We ran rSCAN on LiHg$_{2}$InS$_{4}$ [I$\bar{4}$] and found that its mean electron effective mass is 0.17 electron masses.